Simulation summary

## FeGe2 (iron digermanide) (I4/mcm), dilute limit of Al doping
r²SCAN results
ΔH_sol(Al): -0.62 eV
E_sol(Al) at the solubility limit: -0.14 eV
Al-induced volume change per dopant atom: -1.4 Å3

## Y2Ge5 (Pmmn), dilute limit of Al doping
r²SCAN results
ΔH_sol(Al): 0.16 eV
E_sol(Al) at the solubility limit: 0.35 eV
Al-induced volume change per dopant atom: 1.9 Å3

## CrB-type YGe, dilute limit of Al doping
r²SCAN results
ΔH_sol(Al): -0.05 eV
E_sol(Al) at the solubility limit: 0.21 eV
Al-induced volume change per dopant atom: 4.1 Å3